Simulation summary

compound	case	functional	remark	result
amorphous indium-gallium oxide (1:5 In:Ga)	O atom (bonded to 2 In and 2 Ga; 3.05 Å from the defect) at interstitial H (charge -1; as a hydroxyl; nearest metals Ga at 2.4 Å, Ga at 2.7 Å, In at 2.7 Å, Ga at 2.8 Å and In at 3.2 Å)	HSE06 on r²SCAN geometries	such values missed their lab check; a learned potential made the glass; it may ionize in a larger cell; metals trap two of the electrons, and in HSE06 such forms are almost never as stable as charge +1	¹⁷O quadrupolar coupling constant C_Q 3.00 MHz
amorphous indium-zinc oxide (1:5 In:Zn)	O atom (bonded to 4 Zn; 3.11 Å from the defect) at interstitial H (charge -1; as a hydroxyl; nearest metals Zn at 2.5 Å, Zn at 2.5 Å, Zn at 2.6 Å, Zn at 2.7 Å and In at 2.9 Å)	r²SCAN	such values missed their lab check; a learned potential made the glass; it may ionize in a larger cell; metals trap two of the electrons, and in HSE06 such forms are almost never as stable as charge +1; includes a lasting rearrangement of the glass	¹⁷O quadrupolar coupling constant C_Q 2.82 MHz; quadrupolar asymmetry 0.45
amorphous oxide with a metal composition of In:Ga:Zn = 2:3:1	O atom (bonded to 3 Ga; 3.32 Å from the defect) at interstitial H (charge -1; as H on metal; nearest metals In at 1.7 Å, Zn at 2.7 Å, Zn at 2.9 Å, Ga at 3.3 Å and Ga at 3.8 Å)	r²SCAN	such values missed their lab check; a learned potential made the glass; usually not the lowest form at this charge; includes a lasting rearrangement of the glass	¹⁷O quadrupolar coupling constant C_Q 5.12 MHz; quadrupolar asymmetry 0.39
amorphous oxide with a metal composition of In:Ga:Zn = 1:4:1	O atom (bonded to 1 In and 2 Ga; 3.55 Å from the defect) at interstitial H (charge +1; as a hydroxyl; nearest metals Ga at 2.4 Å, Ga at 2.4 Å, Ga at 2.8 Å, Zn at 2.9 Å and Ga at 3.0 Å)	r²SCAN	such values missed their lab check; a learned potential made the glass	¹⁷O quadrupolar coupling constant C_Q 6.14 MHz; quadrupolar asymmetry 0.58